Relaxed structures from a DFT study of an N vacancy near the interface of Si3N4 on GaN(1-100)

They can include metastable forms and reference structures, such as a clean host or a free molecule. Learned potentials proposed many of the starting structures, and made any amorphous part.

A periodic cell (Ga80H18N149Si50, charge +1), relaxed in r2SCAN:
297
Lattice="12.7344 0 0 0 10.3688 0 -0.7444 -0.0573 24.4299" pbc="T T T"
H 7.72 9.89 0
Ga 4.675 2.396 0.447
Ga 7.789 2.554 0.452
N 4.538 4.447 0.514
Ga 10.945 2.408 0.562
Ga 1.452 2.494 0.649
N 1.411 9.589 0.624
N 1.266 4.534 0.652
N 7.678 4.571 0.677
N 10.823 4.411 0.76
N 10.823 9.643 0.756
N 4.718 9.659 0.836
Ga 1.251 7.658 0.889
Ga 4.527 7.717 0.898
Ga 7.701 7.678 0.955
Ga 10.819 7.672 0.955
N 7.758 9.619 0.983
Ga 12.53 10.302 1.547
N 3.087 1.905 1.594
N 9.329 1.918 1.562
N 12.549 1.886 1.578
N 6.244 1.96 1.571
Ga 2.926 5.111 1.557
Ga 3.021 10.313 1.639
Ga 6.092 5.098 1.673
Ga 9.264 5.103 1.738
Ga 12.435 5.109 1.696
N 2.891 7.06 1.739
Ga 6.204 0.021 1.785
N 6.078 7.035 1.814
Ga 9.333 10.351 1.767
N 9.256 7.038 1.89
N 12.409 7.065 1.856
Ga 3.018 2.537 3.441
Ga 6.177 2.546 3.45
Ga 12.523 2.514 3.447
N 2.958 4.491 3.426
N 12.524 9.69 3.442
Ga 9.334 2.531 3.454
N 6.122 4.485 3.501
N 12.489 4.466 3.516
N 2.973 9.675 3.473
N 9.299 4.47 3.55
Ga 2.928 7.71 3.557
Ga 6.116 7.725 3.603
Ga 12.474 7.733 3.625
N 6.158 9.688 3.582
N 9.345 9.685 3.577
Ga 9.299 7.724 3.655
N 1.402 1.91 4.38
N 4.588 1.911 4.411
N 7.754 1.91 4.418
N 10.934 1.903 4.403
Ga 1.368 5.119 4.403
Ga 4.527 5.133 4.419
Ga 1.376 10.326 4.387
Ga 4.547 10.328 4.44
Ga 10.957 10.323 4.433
Ga 7.709 5.132 4.458
Ga 10.905 5.119 4.461
N 1.35 7.076 4.484
N 4.514 7.085 4.487
N 7.694 7.081 4.527
N 10.894 7.074 4.537
Ga 7.751 10.331 4.476
Ga 1.39 2.543 6.239
N 1.379 9.685 6.236
Ga 10.938 2.537 6.263
Ga 4.576 2.555 6.261
Ga 7.754 2.551 6.27
N 1.383 4.495 6.258
N 4.553 4.506 6.269
N 7.726 4.497 6.293
N 10.915 4.486 6.301
Ga 1.365 7.726 6.301
Ga 4.54 7.737 6.309
Ga 7.717 7.732 6.338
Ga 10.906 7.722 6.344
N 4.547 9.694 6.273
N 7.753 9.686 6.293
N 10.954 9.68 6.275
N -0.194 1.904 7.2
N 2.977 1.922 7.194
N 6.163 1.928 7.215
N 9.349 1.909 7.208
Ga -0.211 5.121 7.195
Ga 2.968 5.142 7.201
Ga 6.141 5.147 7.216
Ga 9.315 5.127 7.225
N 2.953 7.095 7.222
N 6.124 7.1 7.246
N 9.303 7.08 7.248
N 12.511 7.076 7.222
Ga -0.191 10.319 7.19
Ga 2.954 10.336 7.176
Ga 6.152 10.342 7.165
Ga 9.356 10.323 7.176
Ga 2.99 2.578 9.035
N -0.201 4.478 9.041
Ga -0.236 7.716 9.039
Ga 2.96 7.751 9.037
N -0.175 9.673 9.033
N 2.967 9.707 9.016
N 6.167 9.719 8.982
N 9.356 9.672 8.994
Ga -0.184 2.529 9.054
Ga 9.36 2.545 9.057
Ga 6.181 2.587 9.061
N 2.992 4.526 9.058
N 6.162 4.529 9.062
N 9.306 4.491 9.074
Ga 9.289 7.718 9.072
Ga 6.139 7.763 9.069
Ga 4.579 0.03 9.862
Ga 7.77 -0.023 9.877
N 10.895 7.04 9.937
N 1.361 7.086 9.943
Ga 10.946 10.283 9.915
N 1.422 1.908 10.014
N 7.782 1.941 10.021
N 10.961 1.871 9.999
N 4.572 1.989 9.998
Ga 1.386 5.127 9.965
Ga 10.923 5.089 9.952
Ga 4.591 5.179 10.001
Ga 7.723 5.151 10.045
N 4.541 7.128 9.981
N 7.699 7.102 10.044
Ga 1.404 10.322 9.989
N 4.635 9.784 11.637
Ga 10.835 7.643 11.748
Ga 1.31 7.742 11.734
N 10.965 9.585 11.704
N 7.783 9.693 11.655
Ga 11 2.465 11.846
Ga 4.605 2.687 11.838
N 10.922 4.402 11.773
N 1.416 4.469 11.805
Ga 4.501 7.828 11.775
Ga 1.472 2.525 11.851
Ga 7.821 2.605 11.87
N 4.638 4.633 11.872
N 7.689 4.551 11.925
Ga 7.656 7.766 11.89
N 1.44 9.705 11.861
Ga 6.241 0.057 12.54
N -0.294 6.97 12.612
Ga 9.38 10.139 12.64
Ga 3.161 -0.022 12.749
N 6.2 1.978 12.652
Ga -0.218 4.971 12.726
Ga 2.971 5.191 12.745
N 2.862 7.122 12.707
N -0.096 1.847 12.831
Ga 9.357 4.974 12.797
N 9.275 6.958 12.778
Ga -0.213 10.237 12.764
N 9.458 1.724 12.872
N 3.087 1.946 12.94
N 6.009 7.386 12.941
Ga 6.138 5.32 13.046
H 6.169 2.157 13.658
N 3.848 9.195 14.141
H 11.871 9.929 14.141
Si 2.667 8.019 14.224
N 8.982 9.23 14.248
Si -0.29 7.464 14.261
N 9.349 3.903 14.412
N -0.328 4.051 14.395
N 3.229 4.383 14.394
Si 5.455 8.577 14.36
N 6.375 9.992 14.373
Si -0.013 2.42 14.505
Si 9.287 7.567 14.451
Si 9.563 2.223 14.564
Si 3.019 2.694 14.583
N 1.047 8.527 14.579
N 10.896 7.537 14.948
N 6.057 5.035 15.002
H 11.336 0.684 15.168
Si 7.866 10.061 15.199
N 1.522 2.193 15.319
N 11.315 1.684 15.444
N 0.319 6.344 15.362
Si 4.515 4.463 15.524
N 8.437 6.365 15.517
N 8.573 1.265 15.646
N 2.849 7.217 15.71
N 4.344 2.678 15.78
N 5.567 7.607 15.766
Si 9.189 4.739 15.883
Si -0.339 4.913 15.855
H 10.963 7.311 15.933
Si 6.766 6.348 16.056
Si 1.243 7.531 16.089
H 7.293 3.625 16.403
N 10.797 4.897 16.522
N 7.666 9.099 16.581
Si 4.178 7.156 16.698
H 6.689 8.858 16.72
N 2.278 0.139 16.846
N 8.202 3.63 16.867
Si 1.77 1.813 17.02
N 4.267 5.408 16.978
H 1.621 5.079 17.097
N 0.686 4.71 17.233
Si 8.559 1.957 17.296
Si 11.531 1.434 17.444
Si 4.492 2.26 17.45
N 0.714 8.126 17.547
H 9.9 9.787 17.632
N 12.016 10.138 17.667
Si 1.016 9.829 17.782
N 0.292 2.168 17.903
N 6.607 6.285 17.921
N 4.801 0.61 18.013
Si 8.522 9.5 17.98
N 10.117 2.194 18.109
N 2.913 2.545 18.102
Si 10.889 5.388 18.139
N 3.814 8.136 18.09
Si 3.419 9.875 18.095
N 5.657 3.32 18.226
N 7.741 0.726 18.332
Si 5.355 5.122 18.265
N 10.884 7.093 18.295
Si 11.951 8.397 18.354
Si 0.441 3.79 18.646
H 2.291 6.222 18.769
Si 6.199 0.289 19.04
N 9.393 5.126 19.024
N 8.466 8.104 18.987
N 11.644 4.236 19.192
N 2.022 9.924 19.196
Si 6.866 7.525 19.283
Si 10.087 3.492 19.445
Si 9.544 6.857 19.42
Si 3.338 7.026 19.391
N 6.044 9.017 19.405
N 4.683 5.869 19.709
Si 2.815 2.882 19.834
N 1.627 4.153 19.848
Si 5.852 2.787 19.9
H 7.615 4.319 19.883
N -0.355 8.69 19.971
H 5.349 8.946 20.145
H -0.255 1.637 20.298
N 6.007 1.176 20.51
N 4.36 3.272 20.473
Si 1.347 9.019 20.47
N 7.069 3.775 20.554
N 2.647 7.838 20.761
N 9.542 2.696 20.924
N 2.21 1.799 20.994
N 9.992 6.902 21.035
N 6.877 7.207 20.994
Si 4.698 4.811 21.105
N -0.518 2.116 21.157
H 10.709 6.198 21.226
H 6.971 6.24 21.267
Si 11.712 9.605 21.313
Si 1.677 4.93 21.423
H 2.943 1.281 21.468
Si 10.664 1.487 21.587
N 0.607 9.762 21.839
Si 8.077 3.145 21.856
N 3.266 5.119 21.894
H 11.459 4.065 22.039
Si 0.947 2.233 22.068
Si 5.885 0.984 22.294
N 1.071 6.333 22.312
Si 6.93 8.241 22.443
N 1.051 3.844 22.544
Si 2.511 7.454 22.471
Si 9.773 7.769 22.459
N 5.542 4.85 22.648
N 11.008 8.931 22.71
N 8.519 9.002 22.666
N 5.723 9.557 22.651
N 8.429 4.535 22.833
N 11.372 4.72 22.808
N 7.138 2.048 22.899
N 2.648 9.179 23.077
N 4.417 1.234 23.285
N 10.193 1.288 23.272
Si 0.25 5.11 23.379
Si 4.028 5.271 23.418
Si 1.184 10.067 23.397
N 1.017 1.382 23.539
Si 6.971 5.289 23.493
Si 4.16 9.897 23.512
Si 9.843 9.973 23.459
Si 9.908 5.068 23.578
N 3.658 6.904 23.632
N 6.879 6.993 23.635
N 9.845 6.726 23.774
H -0.012 6.761 24.076

A periodic cell (Ga80H18N149Si50, charge -1), relaxed in r2SCAN:
297
Lattice="12.7344 0 0 0 10.3688 0 -0.7444 -0.0573 24.4299" pbc="T T T"
Ga 4.67 2.436 0.486
Ga 7.771 2.615 0.472
Ga 10.925 2.509 0.645
N 4.547 4.485 0.581
N 1.446 9.622 0.586
N 10.862 9.699 0.614
Ga 1.478 2.547 0.717
N 7.665 4.629 0.724
Ga 1.435 7.579 0.702
N 1.399 4.52 0.814
N 10.81 4.517 0.754
Ga 10.893 7.708 0.824
Ga 4.583 7.738 0.934
N 4.747 9.686 0.857
Ga 7.735 7.742 0.968
N 7.781 9.68 0.982
Ga 12.563 10.323 1.485
N 3.11 1.909 1.638
N 12.543 1.919 1.596
N 6.247 1.999 1.599
N 9.311 1.97 1.601
Ga 12.483 5.168 1.65
Ga 3.026 10.318 1.639
Ga 9.39 0.023 1.713
Ga 6.097 5.143 1.719
Ga 2.987 5.16 1.688
Ga 9.277 5.173 1.745
N 12.484 7.12 1.744
Ga 6.225 0.063 1.8
N 6.141 7.078 1.85
N 9.33 7.109 1.831
N 3.022 7.098 1.851
Ga 12.536 2.556 3.447
N 12.541 9.721 3.404
Ga 3.036 2.555 3.471
Ga 6.188 2.581 3.472
Ga 9.336 2.572 3.471
N 3.002 4.504 3.528
N 6.138 4.52 3.542
N 12.504 4.51 3.506
Ga 12.524 7.757 3.53
N 2.993 9.712 3.495
N 9.377 9.727 3.539
N 9.313 4.516 3.555
Ga 2.976 7.752 3.608
Ga 6.147 7.761 3.629
Ga 9.351 7.766 3.613
N 6.181 9.723 3.596
N 1.407 1.936 4.391
N 4.609 1.935 4.439
N 7.765 1.941 4.437
N 10.945 1.936 4.406
Ga 1.378 5.147 4.413
Ga 10.931 5.157 4.447
Ga 1.382 10.351 4.374
Ga 10.986 10.353 4.407
Ga 4.567 -0.011 4.451
Ga 7.785 -0.007 4.464
Ga 4.557 5.167 4.477
Ga 7.733 5.17 4.47
N 1.366 7.104 4.479
N 4.566 7.116 4.542
N 7.75 7.12 4.517
N 10.943 7.112 4.498
Ga 1.397 2.565 6.243
N 1.385 9.705 6.231
Ga 4.587 2.576 6.278
Ga 7.759 2.575 6.281
Ga 10.947 2.561 6.259
N 1.389 4.517 6.272
N 4.572 4.524 6.313
N 7.737 4.523 6.304
N 10.924 4.512 6.294
Ga 1.371 7.745 6.293
Ga 10.931 7.744 6.312
Ga 4.565 7.762 6.344
Ga 7.746 7.756 6.332
N 4.561 9.717 6.285
N 7.769 9.71 6.284
N 10.966 9.704 6.256
Ga 2.959 -0.018 7.177
Ga 6.168 -0.008 7.167
N -0.188 1.921 7.195
N 2.984 1.937 7.197
N 6.172 1.945 7.227
N 9.358 1.927 7.203
Ga -0.206 5.14 7.197
Ga 9.33 5.148 7.223
Ga 2.974 5.16 7.214
Ga 6.158 5.167 7.239
N -0.214 7.094 7.218
N 2.96 7.114 7.228
N 9.332 7.101 7.237
Ga -0.183 10.336 7.184
Ga 9.372 10.342 7.167
N 6.158 7.12 7.258
Ga -0.183 2.535 9.049
Ga 2.992 2.585 9.037
N -0.203 4.486 9.038
Ga -0.235 7.725 9.037
Ga 2.96 7.757 9.046
N -0.173 9.681 9.025
N 2.969 9.713 9.013
N 6.166 9.727 8.981
N 9.356 9.681 8.982
Ga 6.175 2.594 9.075
Ga 9.356 2.553 9.052
N 2.993 4.533 9.065
N 6.159 4.536 9.077
N 9.303 4.501 9.067
Ga 9.3 7.726 9.068
Ga 6.152 7.772 9.08
Ga 4.577 0.033 9.868
Ga 7.77 -0.018 9.874
N 10.9 7.045 9.938
N 1.357 7.091 9.944
Ga 10.945 10.286 9.908
N 1.427 1.907 9.993
N 7.774 1.944 10.006
N 10.957 1.872 9.971
N 4.565 1.992 10.014
Ga 1.384 5.132 9.964
Ga 10.919 5.092 9.95
Ga 4.587 5.176 10.02
Ga 7.723 5.155 10.05
N 4.547 7.128 9.98
N 7.712 7.106 10.043
Ga 1.405 10.322 9.991
N 7.766 9.679 11.641
N 4.624 9.777 11.64
Ga 1.298 7.73 11.745
N 10.954 9.577 11.689
Ga 10.981 2.45 11.826
Ga 1.465 2.519 11.833
N 10.903 4.392 11.754
N 1.41 4.464 11.788
Ga 10.834 7.635 11.759
Ga 4.498 7.819 11.777
Ga 7.808 2.593 11.865
Ga 4.575 2.672 11.873
N 7.664 4.545 11.912
N 4.617 4.618 11.888
Ga 7.66 7.755 11.899
N 1.44 9.687 11.853
Ga 6.233 0.045 12.543
N -0.302 6.952 12.626
Ga 9.368 10.136 12.622
N -0.09 1.839 12.745
N 6.181 1.967 12.654
Ga -0.232 4.952 12.71
N 2.862 7.1 12.691
Ga -0.222 10.236 12.748
N 9.39 1.724 12.791
Ga 9.338 4.949 12.795
Ga 2.948 5.166 12.764
N 9.275 6.931 12.775
Ga 3.146 10.332 12.762
N 6.008 7.365 12.938
N 3.043 1.925 12.972
Ga 6.125 5.296 13.055
H 6.172 2.143 13.661
N 3.849 9.166 14.14
H 11.984 9.877 14.138
Si 2.679 7.979 14.215
N 8.972 9.189 14.209
N -0.332 4.022 14.342
Si -0.297 7.403 14.295
N 9.281 3.866 14.374
N 3.165 4.346 14.414
Si 5.46 8.552 14.36
N 6.376 9.968 14.37
Si 9.585 2.178 14.513
Si -0.103 2.366 14.453
Si 9.28 7.531 14.455
Si 2.915 2.659 14.64
N 1.063 8.425 14.606
N 6.013 4.995 15.006
N 10.886 7.494 14.97
N 11.172 1.758 15.123
Si 7.883 10.034 15.183
N 1.406 2.136 15.377
N 0.294 6.25 15.394
Si 4.466 4.422 15.535
N 8.417 6.311 15.51
H 11.177 0.841 15.556
N 8.59 1.215 15.629
N 2.897 7.122 15.659
N 4.264 2.649 15.805
Si -0.378 4.801 15.847
N 5.578 7.574 15.76
Si 9.166 4.661 15.863
H 10.944 7.273 15.958
Si 6.754 6.302 16.056
Si 1.294 7.392 16.066
H 7.314 3.492 16.518
N 10.762 4.822 16.507
N 7.693 9.035 16.538
Si 4.193 7.112 16.692
H 6.716 8.799 16.684
N 2.263 0.092 16.849
N 8.258 3.533 16.901
N 4.246 5.371 16.996
Si 1.634 1.738 17.118
N 0.603 4.492 17.242
H 1.543 4.864 17.15
Si 8.663 1.854 17.308
Si 4.412 2.239 17.472
N 0.841 7.96 17.548
H 9.905 9.752 17.597
Si 1.068 9.672 17.778
N 12.071 9.89 17.782
N 6.574 6.259 17.934
Si 8.524 9.455 17.945
N 4.794 0.601 18.018
N 2.836 2.505 18.141
Si 10.846 5.294 18.126
N 3.846 8.096 18.071
Si 3.445 9.844 18.083
N 0.248 1.98 18.213
N 5.606 3.296 18.22
N 7.736 0.651 18.304
N 10.116 2.042 18.299
Si 5.327 5.093 18.287
N 10.913 7.004 18.267
Si 12.109 8.17 18.414
Si 11.571 0.977 18.626
Si 0.329 3.676 18.737
H 2.265 6.262 18.895
Si 6.208 0.281 19.037
N 9.319 5.112 18.975
N 8.453 8.069 18.954
N 11.539 4.179 19.245
N 2.081 9.862 19.192
Si 9.533 6.822 19.348
Si 6.853 7.518 19.297
Si 3.395 7.021 19.424
N 6.035 9.014 19.415
Si 9.951 3.461 19.456
N 4.668 5.821 19.747
Si 5.763 2.779 19.886
Si 2.71 2.908 19.867
N 1.533 4.195 19.881
H 7.451 4.388 19.897
N -0.124 8.375 20.021
H 5.314 8.937 20.13
N 6.012 1.192 20.505
N 4.277 3.234 20.474
Si 1.5 8.959 20.497
N 6.864 3.892 20.572
H 12.034 1.341 20.76
N 2.877 7.907 20.814
N 9.277 2.762 20.912
N 9.964 6.923 20.96
N 6.847 7.231 21.015
Si 11.891 9.618 21.008
N 2.063 1.92 21.082
Si 4.65 4.755 21.154
H 10.575 6.146 21.205
H 6.982 6.274 21.307
N 12.039 2.145 21.389
Si 1.584 5.03 21.445
H 2.77 1.382 21.572
N 0.684 9.819 21.769
Si 7.883 3.267 21.863
N 3.191 4.984 21.969
Si 10.539 2.52 22.077
Si 0.823 2.416 22.159
Si 5.843 1.032 22.302
N 1.169 6.53 22.277
Si 9.76 7.903 22.314
N 10.87 9.257 22.323
H 11.833 4.263 22.539
Si 2.595 7.563 22.511
Si 6.897 8.288 22.453
N 0.768 4.089 22.595
N 10.826 4.102 22.603
N 5.476 4.87 22.702
N 8.466 9.069 22.653
N 5.705 9.614 22.668
N 8.279 4.639 22.849
N 7.04 2.133 22.92
N 2.671 9.259 23.091
N 4.39 1.287 23.311
Si 9.786 10.156 23.329
N 10.001 1.494 23.366
Si 1.194 10.158 23.363
Si 9.83 5.092 23.517
Si 3.973 5.279 23.458
Si 6.88 5.36 23.54
Si 4.167 9.956 23.545
N 1.026 1.481 23.57
N 9.931 6.797 23.593
Si 0.548 5.565 23.678
H 11.851 5.783 23.717
N 3.699 6.933 23.655
N 6.839 7.059 23.66
H 6.975 9.879 24.427

A periodic cell (Ga80H18N149Si50, charge +1), relaxed in r2SCAN:
297
Lattice="12.7344 0 0 0 10.3688 0 -0.7444 -0.0573 24.4299" pbc="T T T"
H 7.718 9.889 0.006
Ga 4.673 2.398 0.453
Ga 7.786 2.554 0.458
N 4.538 4.451 0.517
Ga 10.932 2.403 0.576
N 1.409 9.59 0.633
Ga 1.453 2.502 0.668
N 1.274 4.539 0.672
N 7.677 4.57 0.685
N 10.816 4.41 0.778
N 10.822 9.643 0.76
N 4.716 9.663 0.843
Ga 1.255 7.661 0.906
Ga 4.528 7.721 0.909
Ga 7.702 7.677 0.961
Ga 10.821 7.677 0.965
N 7.757 9.618 0.989
N 3.087 1.908 1.607
N 9.32 1.916 1.576
N 12.544 1.889 1.586
N 6.242 1.961 1.577
Ga 2.931 5.112 1.571
Ga 3.021 10.317 1.649
Ga 12.527 10.305 1.554
Ga 6.091 5.099 1.679
Ga 12.435 5.109 1.705
Ga 6.203 0.022 1.792
Ga 9.258 5.101 1.752
N 6.079 7.036 1.823
N 2.895 7.062 1.75
Ga 9.332 10.349 1.774
N 9.257 7.038 1.897
N 12.41 7.066 1.864
N 2.961 4.493 3.439
N 12.522 9.691 3.449
Ga 3.018 2.539 3.454
Ga 6.176 2.546 3.457
Ga 9.331 2.531 3.466
Ga 12.521 2.516 3.457
N 6.121 4.486 3.508
N 12.489 4.467 3.526
N 2.972 9.676 3.482
N 9.297 4.47 3.563
Ga 2.929 7.712 3.568
Ga 6.116 7.726 3.611
Ga 12.473 7.734 3.634
N 6.158 9.689 3.589
N 9.344 9.685 3.584
Ga 9.298 7.724 3.663
N 1.4 1.911 4.388
N 4.588 1.912 4.421
N 7.751 1.91 4.427
N 10.932 1.903 4.412
Ga 1.368 5.12 4.412
Ga 4.529 5.134 4.429
Ga 1.375 10.327 4.394
Ga 4.547 10.329 4.448
Ga 10.956 10.323 4.441
Ga 7.707 5.132 4.468
Ga 10.904 5.119 4.47
N 1.35 7.077 4.492
N 4.515 7.086 4.496
N 7.694 7.081 4.535
N 10.894 7.074 4.545
Ga 7.75 10.331 4.484
Ga 1.389 2.544 6.247
N 1.378 9.685 6.243
Ga 10.937 2.537 6.272
Ga 4.576 2.556 6.269
Ga 7.752 2.551 6.278
N 1.383 4.496 6.267
N 4.554 4.507 6.278
N 7.725 4.497 6.302
N 10.914 4.486 6.31
Ga 1.365 7.726 6.309
Ga 4.54 7.737 6.318
Ga 7.716 7.732 6.346
N 4.547 9.694 6.28
N 7.752 9.686 6.3
N 10.953 9.68 6.282
Ga 10.905 7.722 6.352
N -0.194 1.905 7.207
N 2.976 1.922 7.201
N 6.162 1.928 7.223
N 9.348 1.909 7.215
Ga -0.212 5.122 7.202
Ga 2.967 5.143 7.209
Ga 6.141 5.148 7.225
Ga 9.315 5.127 7.233
N 2.952 7.095 7.23
N 12.511 7.077 7.229
Ga -0.192 10.319 7.197
Ga 2.953 10.336 7.183
Ga 6.152 10.342 7.173
Ga 9.355 10.323 7.183
N 6.124 7.101 7.254
N 9.303 7.08 7.255
Ga 2.99 2.579 9.042
N -0.202 4.478 9.048
Ga -0.236 7.717 9.046
Ga 2.959 7.751 9.045
N -0.175 9.673 9.04
N 2.966 9.707 9.022
N 6.166 9.718 8.989
N 9.355 9.672 9
Ga -0.184 2.529 9.061
Ga 9.359 2.545 9.063
Ga 6.181 2.587 9.069
N 2.991 4.526 9.065
N 6.162 4.529 9.071
N 9.305 4.491 9.082
Ga 9.289 7.717 9.079
Ga 6.139 7.763 9.077
Ga 4.578 0.03 9.868
Ga 7.77 -0.024 9.884
N 10.894 7.04 9.944
N 1.36 7.087 9.95
Ga 10.945 10.283 9.92
N 1.422 1.908 10.02
N 7.782 1.941 10.027
N 10.961 1.87 10.003
N 4.572 1.988 10.004
Ga 1.385 5.127 9.971
Ga 10.922 5.089 9.959
Ga 4.59 5.179 10.008
N 4.54 7.128 9.988
Ga 1.403 10.322 9.995
Ga 7.723 5.151 10.053
N 7.699 7.102 10.051
N 4.634 9.783 11.642
Ga 1.309 7.742 11.741
N 10.964 9.584 11.709
N 7.782 9.691 11.66
Ga 10.999 2.465 11.85
Ga 4.605 2.687 11.843
N 10.922 4.402 11.78
N 1.415 4.469 11.811
Ga 10.835 7.642 11.755
Ga 4.499 7.828 11.781
Ga 1.472 2.525 11.856
Ga 7.821 2.603 11.877
N 7.688 4.55 11.932
N 4.637 4.633 11.878
Ga 7.655 7.764 11.897
N 1.44 9.704 11.866
Ga 6.239 0.056 12.545
N -0.294 6.971 12.621
Ga 9.379 10.138 12.644
N 6.2 1.977 12.658
Ga -0.218 4.971 12.733
N 2.86 7.122 12.714
Ga 3.16 -0.022 12.755
N -0.096 1.848 12.833
Ga 9.357 4.972 12.805
Ga 2.97 5.192 12.75
N 9.275 6.956 12.784
Ga -0.213 10.237 12.767
N 9.458 1.724 12.874
N 3.088 1.947 12.943
N 6.008 7.384 12.947
Ga 6.137 5.319 13.053
H 6.17 2.156 13.664
N 3.846 9.194 14.146
H 11.873 9.924 14.142
Si 2.664 8.019 14.231
Si -0.291 7.465 14.271
N 8.981 9.226 14.251
N 9.352 3.901 14.419
N -0.327 4.052 14.402
N 3.229 4.384 14.399
Si 5.452 8.575 14.364
N 6.373 9.989 14.377
Si -0.015 2.419 14.507
Si 9.287 7.564 14.457
Si 9.566 2.219 14.567
Si 3.02 2.695 14.585
N 1.045 8.528 14.588
N 6.056 5.035 15.009
N 10.895 7.535 14.957
H 11.331 0.68 15.165
Si 7.864 10.056 15.2
N 1.523 2.191 15.316
N 11.309 1.681 15.439
N 0.317 6.346 15.374
Si 4.513 4.464 15.53
N 8.437 6.362 15.523
N 8.567 1.261 15.641
N 2.846 7.217 15.717
N 4.339 2.68 15.789
N 5.565 7.605 15.77
Si 9.189 4.736 15.891
Si -0.34 4.913 15.861
H 10.962 7.306 15.941
Si 6.766 6.348 16.061
Si 1.242 7.534 16.099
H 7.285 3.63 16.414
N 10.798 4.893 16.533
N 7.662 9.092 16.581
Si 4.176 7.157 16.704
H 6.682 8.862 16.722
N 2.279 0.135 16.842
N 8.197 3.625 16.872
Si 1.772 1.808 17.014
N 4.265 5.409 16.985
H 1.609 5.101 17.122
N 0.678 4.717 17.247
Si 8.549 1.948 17.287
Si 11.53 1.423 17.451
Si 4.487 2.263 17.46
N 0.722 8.125 17.563
H 9.896 9.78 17.623
N 12.014 10.129 17.662
Si 1.015 9.835 17.786
N 0.291 2.164 17.879
N 6.609 6.284 17.923
N 4.8 0.612 18.017
Si 8.52 9.494 17.979
N 10.106 2.183 18.096
N 2.905 2.542 18.113
N 3.813 8.138 18.095
Si 3.418 9.878 18.095
N 5.653 3.323 18.235
Si 10.902 5.379 18.151
N 7.737 0.72 18.33
Si 5.354 5.125 18.269
N 10.902 7.083 18.318
Si 11.959 8.398 18.37
Si 0.441 3.764 18.637
H 2.29 6.22 18.797
Si 6.197 0.29 19.044
N 9.396 5.121 19.019
N 8.472 8.099 18.989
N 11.636 4.197 19.196
N 2.027 9.94 19.196
Si 6.867 7.524 19.288
Si 10.052 3.473 19.415
Si 9.548 6.851 19.425
Si 3.338 7.037 19.402
N 6.046 9.017 19.409
N 4.69 5.879 19.711
Si 2.808 2.874 19.849
Si 5.846 2.791 19.91
N 1.604 4.136 19.866
H 7.608 4.323 19.89
N -0.354 8.717 19.984
H 5.349 8.944 20.148
N 6.003 1.178 20.514
N 4.354 3.283 20.481
Si 1.353 9.052 20.478
N 7.066 3.78 20.564
N 2.651 7.864 20.767
N 9.53 2.682 20.904
H 12.067 3.205 20.9
N 2.226 1.8 21.027
N 9.976 6.88 21.045
N 6.873 7.207 20.999
Si 4.706 4.822 21.106
H 10.658 6.144 21.25
N -0.574 2.284 21.31
H 7.002 6.243 21.271
Si 11.722 9.653 21.315
Si 1.685 4.943 21.433
H 2.976 1.321 21.519
Si 10.674 1.507 21.608
N 0.614 9.822 21.839
Si 8.082 3.145 21.862
N 3.276 5.162 21.884
Si 0.963 2.238 22.097
Si 5.883 0.984 22.3
N 1.075 6.35 22.317
H 11.473 3.847 22.398
Si 6.928 8.238 22.449
Si 2.52 7.457 22.473
Si 9.779 7.774 22.455
N 1.091 3.862 22.575
N 5.542 4.85 22.654
N 8.515 8.999 22.668
N 11 8.953 22.691
N 5.721 9.556 22.658
N 8.439 4.534 22.845
N 11.385 4.758 22.834
N 7.133 2.052 22.904
N 2.643 9.179 23.088
N 4.415 1.234 23.291
N 10.15 1.291 23.283
Si 0.269 5.135 23.397
Si 4.031 5.28 23.421
Si 1.186 10.074 23.41
Si 6.974 5.286 23.5
Si 4.158 9.897 23.519
Si 9.828 9.975 23.464
N 1.026 1.387 23.564
Si 9.912 5.083 23.604
N 3.664 6.912 23.643
N 6.883 6.989 23.642
N 9.857 6.74 23.779
H -0.002 6.763 24.09
